First-principles data

We ran GGA-PBE on InVO3 [R32] and found that its lattice parameter along the a axis is 5.364 Å and its c is 14.07 Å. We ran GGA-PBEsol on MgAlInTiN4 [P3m1] and found that its lattice parameter along the a axis is 3.410 Å and its c is 9.520 Å. We ran GGA-PBEsol on Zn(Ga) (next to 4 P) in Ga2Al3NP4 [Cm] (1 out of 6) and found that its lattice parameter along the a axis is 12.34 Å, its b lattice parameter is 3.633 Å, its c is 9.158 Å, its mean dopant–neighbour distance over the 4 closest atoms is 2.315 Å and its relative change in mean atomic volume is -0.384 %. We ran GGA-PBE on Ge substituting for P in InAlPSb [P3m1] (1 in 9) and found that its lattice parameter along the a axis is 4.232 Å, its c is 7.208 Å, its mean dopant–neighbour distance over the 4 closest atoms is 2.563 Å and its relative change in mean atomic volume is 0.023 %.